Simulation summary

Task: estimate the DFT (r2SCAN) result for CsCl-type MgO.
Answer: total energy with respect to the P63/mmc structure 753.4 meV atom⁻¹

Q: What does RPA@r²SCAN give for L12 Ti3Al in Pm-3m?
A: The total energy with respect to the P63/mmc structure is 41.37 meV atom⁻¹.

Q: What does PET-OMAD-S+D3(BJ) (machine-learned potential) give for γ-GaSe in R3m?
A: The total energy with respect to the P63/mmc structure is -0.89 meV atom⁻¹.

Task: estimate the hybrid DFT (HSE06) result for Ru3Ir in P-6m2 (remark: doubtful: it includes the strain energy of another functional's geometry).
Answer: total energy with respect to the P63/mmc structure 30.35 meV atom⁻¹

Q: What does hybrid DFT (HSE06) give for MgCN$_{2}$ in I-42d (remark: doubtful: it includes the strain energy of another functional's geometry)?
A: The total energy with respect to the P63/mmc structure is 65.37 meV atom⁻¹.

Task: estimate the hybrid DFT (HSE06) result for HfZrN2 in P4/mmm (remark: doubtful: it includes the strain energy of another functional's geometry).
Answer: total energy with respect to the P63/mmc structure 58.93 meV atom⁻¹

Task: estimate the r²SCAN-L result for AuSn in P2$_{1}$/m (remark: doubtful: it includes the strain energy of another functional's geometry).
Answer: total energy with respect to the P63/mmc structure 12.05 meV atom⁻¹

Task: estimate the RPA@r²SCAN result for BN in Fmm2.
Answer: total energy with respect to the P63/mmc structure -1.24 meV atom⁻¹

Q: What does AM05 give for AgAlO$_{2}$ in I-42d?
A: The total energy with respect to the P63/mmc structure is 132.1 meV atom⁻¹.

Task: estimate the hybrid DFT (HSE06) result for Ti$_{2}$AlC in R-3m (remark: doubtful: it includes the strain energy of another functional's geometry).
Answer: total energy with respect to the P63/mmc structure 54.53 meV atom⁻¹

Q: What does rev-vdW-DF2 give for ordered ScTe$_{0.5}$Se$_{0.5}$ in R3m (remark: doubtful: it includes the strain energy of another functional's geometry)?
A: The total energy with respect to the P63/mmc structure is 42.55 meV atom⁻¹.